Formula, Space group, Case, Method, Remark, Result
NMe3 adsorbed on bare Ir(111), -, "undissociated, 0.98 molecules/nm²", vdW-DF2, the same calculation in r2SCAN+rVV10 missed its lab check, E_ads (negative for stable adsorption) -0.98 eV
"V_O near the SiO2/Si0.5Ge0.5(001) interface, Si0.5Ge0.5 strained to Si", -, "d = 0.7 Å from interface 2 into a-SiO2, local coordination 2 × Si", HSE06, one site in one model; one charge is only metastable; includes a wider rearrangement of the stack; the carrier is trapped on other atoms nearby; not converged with the cell's size; this method missed its lab check; includes rebonding, ΔQ = (Σ mi ΔR_i²)^½ between charge states 0 and -2 21.8 amu^½ Å
bare amorphous HfO2, -, "etch step *HfF3 + HF(g) → *HfF3-F + H (on 1 O) (HF splitting its H-F bond; once the site has reacted with 3 HF), 1.19 nm² cell", HSE06-D3(BJ)//r2SCAN+rVV10, not checked against measurements; a higher saddle may lie on the way; a lower path may exist; one patch of a glass that a learned potential made, energy barrier from the adsorbed state 1.36 eV; transition state energy with respect to the separated reactants 0.23 eV
cubic Mo3Al, Pm-3n, 0.2 atomic percent excess aluminum, RPBE + transition-state theory with r2SCAN vibrations, the same calculation in r2SCAN missed its lab check on diffusion in compounds; a lower path may exist, activation energy for net-transport (not tracer) diffusion of Mo at 300 °C 4.07 eV; log10 of the mass-transport (non-tracer) diffusion coefficient of Mo in cm²/s at 100 °C -56.7; log10 of the mass-transport (non-tracer) diffusion coefficient of Mo in cm²/s at 300 °C -37.5; log10 of the mass-transport (non-tracer) diffusion coefficient of Mo in cm²/s at 400 °C -32.2
reactant complex of the gas-phase ligand exchange Ti(N(CH3)2)4 + AlH3 → TiH(N(CH3)2)3 + AlH2(N(CH3)2), -, multiplicity: singlet, PBE0-D3(BJ)//ωB97X-D3(BJ), not checked against measurements, relative enthalpy at 298 K (vs. separated reactants) -135.2 kJ/mol
the gas-phase addition MoO2Cl2 + HCHO → Mo(HCOO)(OH)Cl2, -, -, transition-state theory with Eckart tunneling on r2SCAN-D4//ωB97X-D3(BJ), "not checked against measurements; needs a change of spin, so may be far slower; may be far slower at low pressure", log10 of the high-pressure-limit rate constant (cm³ molecule⁻¹ s⁻¹) for the singlet pathway at 100 °C -38.2; log10 of the high-pressure-limit rate constant (cm³ molecule⁻¹ s⁻¹) for the singlet pathway at 200 °C -33.7; log10 of the high-pressure-limit rate constant (cm³ molecule⁻¹ s⁻¹) for the singlet pathway at 300 °C -30.6; log10 of the high-pressure-limit rate constant (cm³ molecule⁻¹ s⁻¹) for the singlet pathway at 400 °C -28.3
gas-phase dissociative ionization e⁻ + BiPh3 → BiPh2 + Ph⁺ + 2 e⁻, -, -, ωB97M-V//ωB97X-D3(BJ), not checked against measurements, thermodynamic threshold energy at 0 K 10.77 eV
reaction VF4(g) → VF3(g) + F(g), -, -, CCSD(T)//ωB97X-D3(BJ), not checked against measurements; some of this molecule's thresholds have a large triples correction; a structure keeps a stray imaginary mode, bond dissociation energy (BDE) at 0 K 4.68 eV
LaSi2, I41/amd, Si vacancy, PBEsol, the same calculation in r2SCAN missed its lab check on diffusion in compounds, "migration barrier in the basal plane 0.31 eV; activation enthalpy of diffusion perpendicular to c, ΔHf + ΔHm, at stoichiometry and 300 °C 1.34 eV; migration energy along the c axis 0.35 eV; Q∥c (formation plus migration), stoichiometric crystal at 300 °C 1.38 eV"
gas-phase reaction Si(CH3)3(OCH3) + Si(OH)(OSiH3)3 → Si(OH)(CH3)3 + Si(OCH3)(OSiH3)3, -, second reactant: a molecular model of a lone silanol; surface modeled: silica, ωB97X-D3(BJ), -, S(products) − S(reactants) at 298 K and 1 bar -0.6 J/(mol K); reaction zero-point energy change ΔE_ZPE -0.2 kJ/mol
β-Si3N4(0001) with NH2 and NH coverages of 6.0 and 6.0 nm⁻², -, "band of the antisymmetric N-H stretch of weakly hydrogen-bonded NH2 bonded to Si (3 modes per cell) at the reacting site after the step N-H* + SiMe3(NMe2) → N-SiMe2(NMe2)* + CH4, cell covering 1.5 square nanometres", PBEsol, not checked against measurements; the product may have lower forms, IR intensity per cell with the field normal to the surface 24 km/mol
reactant complex of the gas-phase reaction Mo(MeCp)(CO)(NO) + Si(OH)(NH2)3 → MoH(OSi(NH2)3)(MeCp)(CO)(NO), -, singlet; second reactant: a molecular model of a silanol on nitride; surface modeled: silicon nitride, r2SCAN-D4//ωB97X-D3(BJ), not checked against measurements, relative enthalpy at 298 K (vs. separated reactants) -162.9 kJ/mol
the gas-phase reaction Fe(C6H6)(cod) → Fe(cod) + C6H6, -, "cod: 1,5-cyclooctadiene", PBE0-D3(BJ), not checked against measurements; a ground state's spin is unsure, enthalpy of bond dissociation at 298 K 144.7 kJ/mol; reaction entropy at a temperature of 298 K and a pressure of 1 bar 202 J/(mol K)
silyl-transfer reaction ZrF4 + SiH4 → Zr(SiH3)F3 + HF in the gas phase, -, -, CCSD(T)//ωB97X-D3(BJ), not checked against measurements, ΔH_rxn at 298 K 223.8 kJ/mol
the reaction Si3H8* + Cl* → SiH3SiH2SiH2* + HCl* on Ni/Si-terminated NiSi(111), -, -, rev-vdW-DF2, not checked against measurements, energy of reaction with all species adsorbed separately 0.66 eV
alpha-quartz SiO2, P3221, "Ge on Si's site next to interstitial O, charge -1, spin 1/2, about C1 symmetry, nucleus: O with 1 Si at 1.79 Å, 1 Ge at 1.81 Å and 1 O at 2.04 Å, part of the defect, 2.04 Å from the atom with the most spin", HSE06, -, site-projected net spin of p character (PAW sphere) 0.417 electrons
amorphous indium gallium zinc oxide with an atomic ratio of In:Ga:Zn = 5:1:3, -, "O atom (neighbours Ga at 1.85 Å (which has 5 O), In at 2.12 Å (5 O), In at 2.12 Å (4 O); 3.27 Å from the defect) at an O vacancy (charge +1; the missing O was bonded to 3 In and 1 Zn; nearest metals In at 1.9 Å, In at 2.1 Å, In at 2.7 Å, Zn at 2.7 Å and In at 3.6 Å)", r²SCAN, a learned potential made the glass; it may ionize in a larger cell; this form is never the stable one in HSE06, integrated s spin density within the atom's PAW sphere 0.004 electrons; spin-up minus spin-down p occupancy of the atom's PAW sphere 0.052 electrons
CuAl2, I4/mcm, "Sn migration by the vacancy mechanism, on Al's site, paired with a vacancy of Al", optB86b-vdW on r2SCAN geometries, the same calculation in r2SCAN missed its lab check; an upper bound, Q at fixed vacancy concentration 0.47 eV
a 6-atom Ni cluster on Ta(110), -, "lowest form found, unreacted with the surface", r2SCAN+rVV10, this method missed its lab check, "average adatom–adatom binding energy per atom of the cluster, isolated-adatom reference (positive = attractive) 0.09 eV; detachment energy of one atom to an isolated adatom 0.14 eV; ΔE per atom relative to bulk metal -0.20 eV; average energy per atom needed to remove all atoms of the cluster from the surface to vacuum as free atoms 5.05 eV; energy to split into supported clusters of 4 and 2 atoms 0.16 eV; energy to split into supported clusters of 3 and 3 atoms 0.14 eV"
"freestanding ZrO2 membrane with (101) faces and 8 cation layers, derived from the polar oIII polymorph (Pca2_1)", -, "P ∥ c, 2 × (O → 2 F) per face, 37 Å² cell", LDA on r2SCAN+rVV10 geometries, not checked against measurements, total energy of the corresponding bulk phase relative to the bulk m-phase (P21/c) 40.1 meV per cation
bare Cu(111) facet, -, "reaction RuO4 → RuO3* + O* (dissociative adsorption), cell cross-section 0.88 nm² parallel to the surface", r2SCAN+rVV10, a structure isn't fully relaxed; the saddle covers only a later part of the step, transition-state interatomic distance of the Ru–O bond broken in the reaction 2.49 Å; minimum possible magnitude of the imaginary frequency at the saddle point 101 1/cm
"Ru (0001), bare", -, "reaction MoCl5 → MoCl4* + Cl*, cell footprint 1.01 nm²", r2SCAN+rVV10, -, Bader charge on the reacting Ru atom in the transition state 0.09 e; Bader charge on the reacting Mo atom in the transition state 1.47 e; Bader charge on the reacting Cl atom in the transition state -0.50 e
a-InGaZnO4 at a low density of 5.53 g/cm³, -, "In atom (bonded to 6 O; to 5 O without the defect; 2.50 Å from the defect) at interstitial H (charge -1; as a hydroxyl; nearest metals In at 2.5 Å, In at 2.7 Å, Zn at 2.7 Å, In at 2.7 Å and In at 2.9 Å)", r²SCAN, "not checked against measurements; a learned potential made the glass; metals trap two of the electrons, and in HSE06 such forms are almost never as stable as charge +1; includes a lasting rearrangement of the glass; without the cell's charged background, about 0.2 eV higher per unit of positive charge; with the core hole its sign may differ", initial-state indium 1s core-electron binding energy minus its mean value in the film without defects -0.37 eV; initial-state In 1s core-level shift (CLS) from the same atom's binding energy in the pristine structure -0.33 eV
interstitial F at the Σ5 (310)[001] symmetric tilt grain boundary in L12 Al3Sc, -, 0.95 solute atoms per nm², r2SCAN + Landauer transport, this method missed its lab check on pure metals' clean boundaries; may not be converged, excess specific resistance relative to the clean boundary 0.020 fΩ m²; areal resistance 1.81 fΩ m²; mean reflection coefficient for electrons 51.1 %; Landauer conductance per unit area 0.2828 ×10¹⁵ S/m²